r²SCAN predicts that monoclinic In2Al2P2BiSb (No. 6) (superlattice with 3/3 periodicity) (remark: doubtful: it includes the strain energy of another functional's geometry) has an energy of formation of -0.2 eV/atom. GGA-PBEsol predicts that triclinic Hf3ZrSiCN2 (No. 1) (superlattice with 2/2 periodicity) has a mean distance from Si to its 6 nearest neighbours of 2.632 Å. r²SCAN gives a sheet of CoCl2 (bilayer, 180° twist, Cl above subsurface Cl) an electron affinity of 5.3 eV. revTPSS gives orthorhombic Ti2Cr2CN3 (No. 65) (superlattice with 1/1 periodicity) a net moment of 0.4 μB/atom. GGA-PBEsol predicts that trigonal MgCdZn2Te4 (No. 156) (superlattice with 2/2 periodicity) has a volume of 31 Å³/atom. r²SCAN gives a sheet of ZrSeTe (bilayer, 0° twist, Te atop Se) (remark: doubtful) an electron affinity of 5.2 eV. GGA-PBEsol predicts that tetragonal Sr2MgZnF8 (No. 123) (superlattice with 1/1 periodicity) has a density of 4.445 g/cm³, a mean distance to the nearest neighbour of 2.273 Å, a lattice constant a of 3.761 Å, a lattice constant c of 11.01 Å, a mean distance from Mg to its 8 nearest neighbours of 2.243 Å and a mean distance from Zn to its 8 nearest neighbours of 2.244 Å. PBE+D3 predicts that a sheet of InSe (bilayer, one layer rotated by 180°, Se at the hollow site) has an electron affinity of 4.7 eV. EAM (force field) gives orthorhombic FeCoPt4Ni2 (No. 47) (superlattice with 1/1 periodicity) a shear modulus (Hill average) of 57.97 GPa, a Young's modulus (Hill average) of 159.7 GPa, a Poisson's ratio (Hill average) of 0.378, a longitudinal speed of sound in a polycrystal of 4.228 km/s, a transverse speed of sound in a polycrystal of 1.874 km/s and an elastic Debye temperature of 269.6 K. PBE+D3(BJ) predicts that a sheet of SnS2 has an electron affinity of 5.2 eV. DFT-LDA predicts that tetragonal PbSnSeTe (No. 123) has an energy of formation of -0.4 eV/atom. MACE-MPA-0+D3(BJ) (machine-learned potential) predicts that a sheet of Ga2SeS (bilayer, 0° twist, S atop Se) has a binding energy of the two layers of 0.188 J/m². PET-MAD-S 1.6+D3(BJ) (machine-learned potential) predicts that MoTeSe (R3m) has a shear modulus (Hill average) of 32.95 GPa, a Young's modulus (Hill average) of 79.34 GPa, an elastic constant C11 of 151.2 GPa, an elastic constant C12 of 27.55 GPa, an elastic constant C13 of 12.63 GPa and an elastic constant C33 of 51.26 GPa. optB88-vdW predicts that NbMoSe2S2 (Cm) (1 + 1 superlattice) has an energy of formation of -1.0 eV/atom. GGA-PBE predicts that monoclinic Ir4NiCu3 (No. 3) has a density of 15.88 g/cm³, a mean distance to the nearest neighbour of 2.583 Å, a lattice constant a of 4.592 Å, a lattice constant b of 5.313 Å, a lattice constant c of 4.641 Å and a β of the conventional cell of 109.9 °. r²SCAN predicts that Sr2ZrTiO6 (P4/mmm) (2 + 2 superlattice) has a volume of 13 Å³/atom.